Simulation summary

## W(C₂H₅)F₃(a) → W(C₂H₅)F₂(a) + F(a) on the W(110) facet
rev-vdW-DF2 results
W-F distance in the transition state (breaking bond): 2.53 Å
magnitude of the transition state's imaginary frequency (rigid slab): 240 cm-1
net Bader charge on the adsorbate in the transition state: -1.22 e
zero-point correction to the forward barrier: -0.03 eV